First-principles data

When Mn_6/c-TaN(100) (clean surface, distorted cubic substrate) (lowest-energy 3D or upright configuration) is calculated with GGA-PBEsol (remark: a soft, vacancy-free slab, unlike the real crystal), the shortest Mn-Mn internuclear distance in the cluster is 2.27 angstrom, the d_min to surface N is 1.86 angstrom, the total Bader charge of the cluster is 0.81 e, the total Hirshfeld spin moment of the cluster is 4.5 μ_B and the adhesion energy relative to the free cluster frozen in its supported geometry (positive = bound) is 11.06 eV.